DFT results

CrAsP4 (space group Pna2_1) by PBE => net magnetic moment 0.11 μB/atom
Co3PdB2 (space group Fmm2), -1.5% [001] uniaxial strain by RPBE => net magnetic moment 0.53 μB/atom